HSE run on SnS2 (Pa-3, no. 205) finished: volume = 26 Å³/atom
r²SCAN run on CaZn2P2 (P-3m1), +1.5% uniaxial strain along [11-20] finished: mean transverse strain = -0.305 %
PBEsol+SOC run on MnInGaTe4 (I-4, no. 82) (remark: not the ground state) finished: net moment = 0.7 μB/atom
r²SCAN+D3(BJ) run on MgPb2I6 (C2/m, no. 12) finished: shortest distance from Mg to its first shell of neighbours = 2.929 Å, longest distance from Mg to its first shell of neighbours = 2.997 Å
optB88-vdW run on TaVNi6 (Cmmm), +3% uniaxial strain along [100], other dimensions held finished: density of states within about 0.2 eV of the Fermi level = 0.582 states/eV per atom
WC run on Ca2RhPt3 (R-3m, no. 166), [1-100], [0001] shear strain component = +2.25% finished: computed band gap = 0.0 eV
HSE run on ZrGeO4 (Cmmm, no. 65), +1.5% (001) biaxial strain finished: computed smallest direct gap = 3.013 eV
PET-OMat-S (machine-learned potential) run on TiZr4Zn3 (P4/mmm, no. 123) finished: shear modulus (Hill average) = 32.84 GPa, Young's modulus (Hill average) = 88.41 GPa, elastic constant C11 = 122.6 GPa, elastic constant C12 = 76.68 GPa, elastic constant C13 = 88.40 GPa, elastic constant C33 = 110.4 GPa
DD-RSH-CAM run on In2SSe2 (C2/m, no. 12) finished: computed band gap = 1.4 eV
GGA-PBEsol run on Ge5Sb3 (Pm-3m, no. 221) finished: volume = 23 Å³/atom
PET-OMat-S (machine-learned potential) run on CaAs2 (P21/m, no. 11) (remark: without LO-TO splitting) finished: top optical phonon = 227 cm-1
rSCAN run on In4PAs2Sb (I-4) (remark: doubtful: it includes the strain energy of another functional's geometry) finished: energy of formation = -0.3 eV/atom
r²SCAN+SOC run on Zr2AuB2 (Cmmm) finished: volume = 14 Å³/atom
HSE run on Ca3NiAl3Si2 (P-62m, no. 189) (remark: doubtful: it includes the strain energy of another functional's geometry) finished: energy of formation = -0.5 eV/atom
GGA-PBEsol run on YZrF6 (Fm-3m, no. 225), +1% [110] uniaxial strain finished: volume = 19 Å³/atom
r²SCAN run on In2MnMgF6 (Fm-3m, no. 225) finished: computed band gap = 3.0 eV
r²SCAN+D3(BJ)-ATM run on CB4Cl6O (R3m, no. 160), P = 4.5 GPa finished: computed band gap = 4.3 eV
WC run on TiIr2Ga (P4/mmm, no. 123) finished: density of states within about 0.2 eV of the Fermi level = 0.542 states/eV per atom, mean Fermi velocity = 5.332 10⁵ m/s
TPSS run on KYSSe (R3m, no. 160) finished: volume = 28 Å³/atom
GGA-PBEsol run on La2RuC (Immm, no. 71) finished: density of states within about 0.2 eV of the Fermi level = 0.844 states/eV per atom, mean Fermi velocity = 3.779 10⁵ m/s, shear modulus (Hill average) = 19.94 GPa, Young's modulus (Hill average) = 52.27 GPa, Drude plasma energy (mean over directions) = 4.045 eV, resistivity times mean free path, ρλ (mean over directions) = 13.93 10⁻¹⁶ Ω m²
HSE run on RbO2Cl (Cmcm, no. 63), [001], [100] shear strain component = +1.8% finished: computed smallest direct gap = 4.795 eV
GGA-PBEsol run on CdZn4S4Te (R3m, no. 160) (remark: without LO-TO splitting) finished: top optical phonon = 333 cm-1
GGA-PBEsol run on HfTi2C (Cmmm, no. 65) finished: energy of formation = -0.5 eV/atom
HSE run on CaRh2 (Fd-3m, no. 227) finished: energy of formation = -0.5 eV/atom
GGA-PBEsol run on HfCdGa2 (C2/m, no. 12) finished: density of states within about 0.4 eV of the Fermi level = 0.321 states/eV per atom, highest zone-centre vibration of the computed cell = 197.3 cm⁻¹
r²SCAN+rVV10 run on SrPbCd2O2S2 (P3m1, no. 156) finished: computed band gap = 2.1 eV
r²SCAN run on SrCaPtZn (F-43m, no. 216) finished: energy of formation = -0.5 eV/atom
HSE06+D3(BJ) run on PoCl (C2/m), +0.75% biaxial strain in the (001) plane finished: computed band gap = 1.0 eV
GGA-PBEsol run on ZrHgSe2 (R3m, no. 160) finished: lowest optical phonon at the zone centre (negative if imaginary) = 17.63 cm⁻¹
GGA-PBEsol run on Ag2Al2STe2Se (C2, no. 5) (remark: doubtful) finished: hole mass (harmonic mean over directions) = 0.362 m_e
r²SCAN run on Mo4SnPN2 (P-6m2) finished: density = 8.332 g/cm³, mean distance to the nearest neighbour = 2.281 Å, lattice constant a = 3.303 Å, lattice constant c = 11.84 Å, mean distance from the Mo site to its 3 nearest neighbours = 2.200 Å
MEAM (force field) run on L12 VPd3, +0.75% [111] uniaxial strain (remark: not the ground state) finished: lowest optical phonon at the zone centre (negative if imaginary) = 141.9 cm⁻¹